Q: What does r²SCAN give for SmAg4Cd2 in I4/mmm?
A: The bulk elastic modulus is 86 GPa.

Q: What does r²SCAN give for the neutral oxygen vacancy (Vac$_\text{O}$) in Ruddlesden–Popper V$_{3}$Sr$_{4}$O$_{10}$?
A: The vacancy-induced change in total magnetic moment is 2.03 Bohr magnetons.

Task: estimate the r²SCAN result for YFe10Si2 in Immm.
Answer: Wulff shape elongation 1.01, flatness of the minimum-surface-energy crystal shape 1.03, average surface energy γ$_{avg}$ of the Wulff particle 2.129 J/m², formation energy at a particle size of 5 nm 0.023 eV per atom and sphericity of the equilibrium crystal shape 0.98

Q: What does r²SCAN give for the (210) facet of AuIrNb$_{6}$ in Pm$\bar{3}$?
A: The E$_{surf}$ is 2.59 J/m².